Crystal  Space group  Case  Functional  Remark  Result
Ru  P63/mmc, #194  stretched along [2-1-10] with all other stress components relaxed to a constant 2 GPa hydrostatic tension, stress and strain in excess of their hydrostatic values  PBEsol  -  true stress at 13.8% tensile strain 30.9 GPa; true stress at 15% tensile strain 29.3 GPa
SiO2  P3121, #152  α-quartz structure, uniaxial tension along [2-1-13], all other stress components relaxed  PBEsol  the indices depend on the axes' setting, which may be turned 180° about c from the usual one  true stress at 1% tensile strain 0.89 GPa; true stress at 2.5% tensile strain 2.17 GPa; true stress at 3.8% tensile strain 3.15 GPa; true stress at 5% tensile strain 4.07 GPa; true stress at 5.6% tensile strain 4.45 GPa; true stress at 6.2% tensile strain 4.67 GPa
AlN  P63mc, #186  ordered alloy formed by replacing 1 out of every 8 Al atoms with Mn, wurtzite, charge-neutral Al7MnN8 supercell, space group P3m1, uniaxial tension along [0001], other stress components relaxed  RPBE  -  true stress at 15% tensile strain 32.3 GPa; true stress at 15.6% tensile strain 32.3 GPa; true stress at 16.2% tensile strain 32.1 GPa; true stress at 16.6% tensile strain 31.0 GPa
GaN  P63mc, #186  wurtzite-type, uniaxial tension along [0001] superimposed on a constant 4 GPa hydrostatic pressure, other stresses relaxed, stress and strain excluding the hydrostatic preload  RPBE  -  true stress at 13.8% tensile strain 30.9 GPa; true stress at 15% tensile strain 30.8 GPa; true stress at 15.6% tensile strain 29.9 GPa; true stress at 16.2% tensile strain 29.1 GPa; true stress at 17.5% tensile strain 26.4 GPa